La2InScO6 [R3] by optB88-vdW => mean atomic volume 14.1 Å³/atom
cubic BaCl2 [Fm-3m], Y incorporated on the Ba sublattice, sublattice concentration 1/8 by WC => total spin magnetic moment of the cell 1 Bohr magnetons, largest local spin magnetic moment μ_spin 0.785 Bohr magnetons